| formula | symmetry | case | theory | remark | result |
|---|---|---|---|---|---|
| trimethylsilylated α-cristobalite SiO2(101) (2.4 OSiMe3/nm², 2.4 OH/nm²) | - | Nb atom (bonded to 5 Cl, and to O of the surface) of intact adsorbed NbCl5, coverage = 0.61/nm2 | r²SCAN on r²SCAN+rVV10 geometries | one of several forms of this termination; less sure, as electrons probably drifted into a level that the hole pulls down | Q_Bader of Nb (final state, incl. core-hole charge) 2.14 e; screening electrons gained by the adsorbate with the core hole (Bader count, which overstates charge transfer) 0.33 |
| o-HfO2 | #29 | Mg_Hf-H_i associate, charge 0, spin 1/2, about C1 symmetry, nucleus: O with 1 Mg at 2.10 Å and 2 Hf at 2.24 to 2.27 Å, with the most spin | HSE06 | this charge is never the stable one; the electron may be partly the host's own | ¹⁷O A_iso -47.4 MHz; anisotropic ¹⁷O hyperfine coupling constant b (A∥ = a + 2b) -126 MHz; ¹⁷O quadrupolar coupling constant C_Q -14.4 MHz; asymmetry of the EFG tensor 0.06; Voronoi spin population of the atom 0.849 electrons; site-projected net spin of s character (PAW sphere) 0.012 electrons |